DFT results

We ran DFT (PBE) on GeSi5C6 (P3m1) (under an applied pressure of 6 GPa) and found that its a-axis length is 3.093 Å, its unit-cell parameter c is 15.18 Å, its calculated density is 3.765 g/cm³, its average nearest-neighbour interatomic distance is 1.885 Å, its minimum first-shell distance around Ge is 1.920 Å and its maximum first-shell Ge–neighbour separation r_max is 1.982 Å. We ran DFT (PBE) on Ba2GaSbO6 (P4/mmm) and found that its a-axis length is 4.059 Å, its unit-cell parameter c is 8.352 Å, its calculated density is 6.785 g/cm³ and its average nearest-neighbour interatomic distance is 2.166 Å.